Simulation summary

Crystal, Space group, Case, experimental value, Method, Remark, Result
AgCuLa2Ca2P4, "Cm, no. 8", -, -, PBEsol, -, ΔEf -1.03 eV atom⁻¹
AlGa5N6, "Cmmm, no. 65", (001) plane strained biaxially by -2%, -, HSE06, -, computed Eg^dir 2.993 eV
HfSc2MgO6, "R3, no. 146", -, -, MACE-MPA-0 (machine-learned potential), -, second-order elastic constant C44 78.56 GPa; VRH Poisson's ratio 0.282; longitudinal wave speed cL in a polycrystal 6.887 km s⁻¹; S-wave velocity of the polycrystalline material 3.795 km s⁻¹; θD^el 552.0 K
PdKRbC2, "P3m1, no. 156", -, -, HSE06, -, unit-cell parameter a 5.299 Å; unit cell dimension c 5.278 Å; D_calc 3.299 g/cc; average nearest-neighbour interatomic distance 2.146 Å
SnGaNi, "F-43m, no. 216", -, -, rev-vdW-DF2, -, ΔEf -0.27 eV atom⁻¹
Ti3WSi3Ge, "Pm, no. 6", -, -, BEEF-vdW, -, DOS within ~0.2 eV of EF 0.516 states/eV per atom
Hf3Se4Te2, "C2/m, no. 12", -, -, r²SCAN+D3(BJ), -, mean atomic volume 27.4 Å³/atom
GaMg7, "Fm-3m, no. 225", -, -, r²SCAN, -, mean atomic volume 21.6 Å³/atom
Al2BaSiSe6, "P1, no. 1", (010) plane strained biaxially by -1.2%, -, MACE-MPA-0 (machine-learned potential), -, mean atomic volume 27.2 Å³/atom
SrCaAg2Au2Si4, C222, -, -, mBEEF, -, mean atomic volume 19.2 Å³/atom
B19 MoIr, Pmma, -1% biaxial strain in the (001) plane, -, HSE06, -, DOS within ~0.2 eV of EF 0.541 states/eV per atom; average band velocity magnitude at EF 6.602 10⁵ m/s; energy relative to the unstrained structure 6.948 meV atom⁻¹; avg. in-plane stress (+ = tension) -7.845 GPa
Al2PbS4, "I422, no. 97", -, -, PBEsol, -, K0 44 GPa
TaMo2TiSi4, "Pmm2, no. 25", under uniaxial strain of -1.5% in the [010] direction, -, PET-OMAD-S (machine-learned potential), -, mean atomic volume 14.6 Å³/atom
Sn2As2Te5, P-3m1, -, -, HSE06, -, computed Eg^dir 0.307 eV
magnesia, -, strained +4.5% in shear between [001] and [110], "unstrained MgO (magnesia, Fm-3m): band gap = 7.8 eV", DSH, -, computed bandgap 8.28 eV
dinickel boride, "I4/mcm, no. 140", "(001) in-plane biaxial strain of +2%, no out-of-plane cell relaxation", -, PBEsol, without LO-TO splitting, highest-frequency Γ mode without LO–TO splitting 454 1/cm
CuAgSr2S4, "C2/m, no. 12", -, -, TASK, doubtful, hole eff. mass (directional harmonic avg.) 0.801 m_0
NbZr3Hf2N6, "P-6m2, no. 187", -, -, PBEsol, -, second-order elastic constant C33 556.0 GPa; second-order elastic constant C44 135.6 GPa; VRH Poisson's ratio 0.252; longitudinal wave speed cL in a polycrystal 7.161 km s⁻¹; S-wave velocity of the polycrystalline material 4.125 km s⁻¹; θD^el 605.6 K
TiGeO4, Cmmm, "+1.5% uniaxial strain along [001], other dimensions held", -, r²SCAN, -, energy relative to the unstrained structure 3.350 meV atom⁻¹; uniaxial tensile stress (negative in compression) 7.711 GPa
ZnCu2SiS2Te2, "C2, no. 5", (001) plane strained biaxially by +0.75%, -, HSE06, without LO-TO splitting, highest-frequency Γ mode without LO–TO splitting 475 1/cm
bismuth metasilicate, "Cmc2_1, no. 36", under uniaxial strain of -1% in the [100] direction, -, PBEsol, -, wavenumber of the lowest-lying optical phonon at the Brillouin zone centre (negative if imaginary) 61.15 1/cm; mean clamped-ion dielectric constant 5.032; n∞ (orientational average) 2.243
ZnCu2GeSeS3, "Cm, no. 8", -, -, r²SCAN, -, CBM effective mass 0.14 m_0
Al2GaB2N5, "Cm, no. 8", strained +3.6% in shear between [001] and [010], -, HSE06, without LO-TO splitting, highest-frequency Γ mode without LO–TO splitting 1030 1/cm
GaTa3, "Pm-3n, no. 223", -, -, LDA, -, ΔEf -0.11 eV atom⁻¹